Calculated properties

Task: estimate the RPBE at r2SCAN's lattice result for substitutional Ti on the Al site adjacent to substitutional Si on the Al site (Ti$_{\mathrm{Al}}$–Si$_{\mathrm{Al}}$) in wurtzite AlN (charge -1, C1 symmetry).
Answer: defect bond length d_Si-N (shortest) 1.689 Å